First-principles data

DFT-r2SCAN run on Ti in the symmetric tilt Σ3(112)/[1-10] GB of fcc Cu, substituting on the most open Cu site, one solute atom per 0.63 nm² (remark: this method missed its lab check) finished: solute binding energy relative to a substitutional site in bulk Cu, negative if bound = -0.19 eV